First-principles data

1. In4AlP5 [I-4m2]: GGA-PBEsol bulk modulus B$_0$ 71 GPa